First-principles data

Task: estimate the r2SCAN result for Ba replacing Hf adjacent to a vacant O site (BaHf–VO) in baddeleyite-type hafnium(IV) oxide (3-coordinate O site, mean O–Hf bond length 2.08 Å, spin-only moments 0 μB (charge -2) and 1 μB (charge -3)) (remark: a lower electronic state was found; one charge would lose its carrier to a band; such values missed their lab check).
Answer: Franck–Condon shift dFC in charge state -2, from the geometry of charge state -3 0.76 eV, Huang–Rhys factor in charge state -2, starting from the geometry of charge state -3 19, ħΩ (charge -2, -2/-3 configuration coordinate) 30 meV and ħΩ (charge -3, -2/-3 configuration coordinate) 28 meV

Task: estimate the rev-vdW-DF2//r²SCAN+rVV10 result for the reaction O-Hf(NEtMe)3* + AcOH → O-Hf(NEtMe)2(OAc)* + HNEtMe (co-reactant's ligand exchange; following O-H* + Hf(NEtMe)4 → O-Hf(NEtMe)3* + HNEtMe; the grafted Hf is bonded to one O and one OH of the surface) on OH-terminated α-cristobalite SiO₂(101), 4.9 single SiOH/nm² (1.63 nm² surface cell) (remark: r2SCAN+rVV10 missed its lab check on barriers; a higher saddle may lie on the way; a lower path may exist; the saddle may be that of another motion).
Answer: barrier height referenced to the adsorbed state 0.78 eV